γ-palladium(II) chloride by r2SCAN+rVV10 => direction-averaged hole mass m_h (harmonic mean) 1.523 m0
CsH4MnO2F4 [C2/c], neutral H vacancy (site 2 of 2), 24-atom cell, from the pure elements by r²SCAN (remark: doubtful: it includes the strain energy of another functional's geometry) => formation enthalpy 1.52 eV
PuRhGa [P31m] by PBEsol (remark: not the ground state) => density of states N(E) averaged over approximately E_F ± 0.4 eV 2.149 states/eV per atom, spin polarization around the Fermi energy 69.57 %, largest local magnetic moment (spin contribution) 4.670 Bohr magnetons
Ba2BiSbO6 [C2/m] by LDA (remark: doubtful: it includes the strain energy of another functional's geometry) => enthalpy of formation -2.37 eV atom⁻¹
NpPd₂Si₂ [I4/mmm, tetragonal], (100) face, 6.0 Å film by PBEsol+SOC (remark: not the ground state) => work function 4.11 eV
copper(II) hexafluorozirconate [C2/m, monoclinic] by PBEsol+SOC => largest local magnetic moment (spin contribution) 0.760 Bohr magnetons, magnitude of the largest atomic orbital magnetic moment 0.080 Bohr magnetons
LaAuAgGe2 [I-4m2], (100) surface, 6.5 Å film by PBEsol => density of states N(E) averaged over approximately E_F ± 0.2 eV 0.588 states/eV per atom
hexagonal close-packed silver, Mn_Ag defect, 1 in 36 by GAM (remark: doubtful) => total spin moment m_s of the cell 4.659 Bohr magnetons